First-principles data

BiRu2O7 (I212121) was studied in r2SCAN+DMFT at 600 K, paramagnetic, where its instantaneous local moment from dynamical mean-field theory equals 1.85 μ_B, its local magnetic moment at long times in dynamical mean-field theory equals 0.86 μ_B and its energy gap from paramagnetic DMFT equals 0.0 eV.